A (10-10) slab of Pb3SeTe2 (space group #164) (11.6 Å film) was studied in DFT-PBEsol, where its average distance from each atom to its closest neighbor equals 2.999 angstrom, its vertical distance between the film's topmost and bottommost nuclei equals 10.50 angstrom and its shortest nearest-neighbor distance equals 2.854 angstrom. A (010) film of TaWMo (about 14 Å thick (on the ordered crystal's own axes), with Re for the outermost Mo) was studied in DFT-PBE, where its average distance from each atom to its closest neighbor equals 2.705 angstrom, its vertical distance between the top and bottom atoms equals 11.19 angstrom and its separation between a replacement atom and the closest atom in the rest of the thin film equals 2.670 angstrom. Within PBE+D3(BJ), a sheet of SnSTe (space group P3m1) (3 layers) is found to have an average distance from each atom to its closest neighbor of 2.734 angstrom, a vertical distance between the top and bottom atoms of 15.54 angstrom and a mean spacing of neighbouring layers of 6.111 angstrom. A (010) slab of HfPdSi (space group #62) (5.8 Å film) was studied in DFT-PBEsol, where its average distance from each atom to its closest neighbor equals 2.527 angstrom, its vertical distance between the film's topmost and bottommost nuclei equals 4.044 angstrom and its shortest nearest-neighbor distance equals 2.363 angstrom. Within DFT-PBE, a (110) slab of LiAg2Cd (space group #225) (4.7 Å film) is found to have an average distance from each atom to its closest neighbor of 2.863 angstrom, a vertical distance between the film's topmost and bottommost nuclei of 2.944 angstrom and a shortest nearest-neighbor distance of 2.860 angstrom. Within DFT-PBE, a (010) slab of ScNbSi4 (space group #38) (5.5 Å film) is found to have an average distance from each atom to its closest neighbor of 2.538 angstrom, a vertical distance between the film's topmost and bottommost nuclei of 4.000 angstrom and a shortest nearest-neighbor distance of 2.401 angstrom. A (010) slab of ordered AlP0.25As0.75 (space group #8) (8.0 Å film) was studied in DFT-PBE, where its average distance from each atom to its closest neighbor equals 2.408 angstrom, its vertical distance between the film's topmost and bottommost nuclei equals 6.601 angstrom and its shortest nearest-neighbor distance equals 2.342 angstrom. An isolated sheet of PTaC2 (space group #156) (1 layer) was studied in PBE+D3(BJ), where its average distance from each atom to its closest neighbor equals 1.950 angstrom, its vertical distance between the top and bottom atoms equals 9.315 angstrom and its cell length a equals 3.134 angstrom. A (10-10) slab of NiFe (space group #166) (5.0 Å film) was studied in DFT-PBEsol, where its average distance from each atom to its closest neighbor equals 2.414 angstrom, its vertical distance between the film's topmost and bottommost nuclei equals 4.149 angstrom and its shortest nearest-neighbor distance equals 2.391 angstrom. Within DFT-PBEsol, the (11-20) surface of Ba2N (space group R-3m) (9.8 Å film) is found to have an average distance from each atom to its closest neighbor of 2.521 angstrom, a vertical distance between the film's topmost and bottommost nuclei of 8.226 angstrom and a shortest nearest-neighbor distance of 2.455 angstrom. Within rev-vdW-DF2, an isolated sheet of SnPtS4 (space group #12) (2 layers) is found to have an average distance from each atom to its closest neighbor of 2.436 angstrom, a vertical distance between the top and bottom atoms of 8.399 angstrom and a mean spacing of neighbouring layers of 5.569 angstrom. Within DFT-PBEsol, a (110) slab of ordered W0.5Mo0.5Si2 (space group #67) (7.8 Å film) is found to have an average distance from each atom to its closest neighbor of 2.465 angstrom, a vertical distance between the film's topmost and bottommost nuclei of 7.294 angstrom and a shortest nearest-neighbor distance of 2.362 angstrom. A (100) slab of alpha-cristobalite SiO2 (space group #96) (10.2 Å film) was studied in DFT-PBE, where its average distance from each atom to its closest neighbor equals 1.596 angstrom, its vertical distance between the film's topmost and bottommost nuclei equals 9.435 angstrom and its shortest nearest-neighbor distance equals 1.539 angstrom. Within DFT-PBE, a (11-20) slab of ordered Hf0.5Zr0.5C (space group #166) (8.3 Å film) is found to have an average distance from each atom to its closest neighbor of 2.253 angstrom, a vertical distance between the film's topmost and bottommost nuclei of 6.486 angstrom and a shortest nearest-neighbor distance of 2.184 angstrom. A (010) slab of monoclinic NbTe2 (3.6 Å film) was studied in DFT-PBEsol, where its average distance from each atom to its closest neighbor equals 2.671 angstrom, its vertical distance between the film's topmost and bottommost nuclei equals 2.743 angstrom and its shortest nearest-neighbor distance equals 2.671 angstrom. Within DFT-PBE, the (110) surface of Y2Sc2InN5 (space group I4/mmm) (7.1 Å film) is found to have an average distance from each atom to its closest neighbor of 2.259 angstrom, a vertical distance between the film's topmost and bottommost nuclei of 4.813 angstrom and a shortest nearest-neighbor distance of 2.181 angstrom.